Compound  Symmetry  System  Theory  Remark  Surface energy [J/m2]
Al2NiPt(1 1 0) slab  #225  10.5 Å thick layer  MS0  doubtful: it includes the strain energy of another functional's geometry  1.6
Cs3FH2(1 1 0) slab  #139  9.2 Å thick layer  WC  doubtful: it includes the strain energy of another functional's geometry  0.1
CuO8P2Zn2(0 0 1) slab  #2  12.3 Å thick layer  HSE06  -  0.3
Al6Fe5Ni(0 1 0) slab  #65  6.0 Å thick layer  PBEsol  -  2.4
PdTa5W4(1 0 1) slab  #123  12.7 Å thick layer  HSE06  doubtful: it includes the strain energy of another functional's geometry  3.4
S3Sc2(0 1 0) slab  #15  21.7 Å thick layer  r2SCAN+D3(BJ)  -  0.7
Ru2CoAl3  P4/nmm  (100) surface, 8.3 Å film  HSE06  doubtful: it includes the strain energy of another functional's geometry  2.6
YZn6Zr5(0 0 1) slab  #71  7.1 Å thick layer  HSE06  doubtful: it includes the strain energy of another functional's geometry  1.8
AlB2-type BaGa2  P6/mmm  (11-20) surface, 17.5 Å film  r2SCAN  -  0.9
PdAu12In6  R-3  (0001) surface, 8.0 Å film  PET-OMAD-S (machine-learned potential)  -  0.6
LaY4P5  Immm  (010) surface, 11.4 Å film  r2SCAN  -  0.7
CsS2SeTi(1 1 0) slab  #2  13.7 Å thick layer  r2SCAN  doubtful: it includes the strain energy of another functional's geometry  0.6